formula	space group	case	functional	remark	result
HfZrTiSe6	-	2D sheet, under an in-plane biaxial strain of -0.75%	LAK	-	calculated smallest valence-to-conduction band gap at the same k-point 1.048 eV
orthorhombic ScGaB2N4	Amm2	-	MACE-MPA-0 (machine-learned potential)	-	atomic volume 9.1 Å³ per atom
tetragonal RuNi	P4/mmm	ε_[100] = +3%, uniaxial	DFT-PBEsol	-	length of lattice vector c 3.572 angstrom; ρ 11.05 g/cm3; average nearest-neighbor distance ⟨d_NN⟩ 2.548 angstrom; shortest Ni–neighbor distance in the first coordination shell 2.548 angstrom; first-shell Ni bond distance (max.) 2.639 angstrom; average lateral strain -1.068 %
trigonal Al6PAs2Sb3	P3m1	+0.75% biaxial strain parallel to (0001)	PET-OMat-S (machine-learned potential)	-	lowest q = 0 optical phonon frequency ν_opt (minus sign if imaginary) 36.67 cm^-1
monoclinic AgIn4AuSn4	C2	+2.4% (010) biaxial strain, out-of-plane dimension fixed	DFT-PBEsol	-	avg. in-plane stress (+ = tension) 2.596 GPa
hexagonal MoRu	P-6m2	+1.2% biaxial strain parallel to (0001)	DFT-PBEsol	-	out-of-plane strain normal to (0001) -0.782 %
tetragonal In2NAs	P-4m2	-	DFT (LDA)	-	polycrystalline shear modulus in the Voigt-Reuss-Hill approximation 26.92 GPa; Hill Young's modulus E_H 73.26 GPa; elastic constant C11 119.4 GPa; elastic constant C12 71.00 GPa; elastic constant C13 74.61 GPa; elastic constant C33 109.8 GPa
tetragonal Pb2TiSnO6	P4/mmm	at 10 gigapascals	DFT-PBEsol	-	unit-cell parameter a 3.941 angstrom; length of lattice vector c 7.839 angstrom; ρ 9.232 g/cm3; average nearest-neighbor distance ⟨d_NN⟩ 2.098 angstrom; shortest Ti–neighbor distance in the first coordination shell 1.890 angstrom; first-shell Ti bond distance (max.) 1.971 angstrom
trigonal Ge2S3Se	P3m1	-	DFT (LDA)	doubtful: it includes the strain energy of another functional's geometry	formation energy per atom -0.30 eV/atom
orthorhombic TlSbI4	Cmmm	-	DFT-PBE	-	harmonic mean of the directional hole effective masses 0.340 m0
rhombohedral RuCoSi4	R-3m	-	PET-OMat-S (machine-learned potential)	without LO-TO splitting	maximum zone-center phonon frequency (no LO-TO splitting) 335 cm^-1
CeLaTe6	-	2D sheet, under an in-plane biaxial strain of -1%	DFT-PBEsol	-	E_strain 3.327 meV/atom; average in-plane stress σ_2D (+ tensile, − compressive) -2.171 N/m
cubic Au8S	F-43m	at 6 gigapascals	vdW-DF2	-	D(E) averaged from about 0.2 eV below to about 0.2 eV above E_F 0.123 states/eV per atom
orthorhombic titanium orthosilicate	Cmmm	-2.25% (010) biaxial strain, out-of-plane dimension fixed	HSE03	-	calculated smallest valence-to-conduction band gap at the same k-point 2.401 eV
monoclinic CuGaSeTe	Cc	+1% biaxial strain parallel to (100)	PET-OMAD-S (machine-learned potential)	-	atomic volume 24.4 Å³ per atom
rhombohedral manganese(II) sulfide	R-3m	-3.6% biaxial strain parallel to (0001)	DFT-PBEsol	-	net spin moment 0.00 Bohr magnetons per atom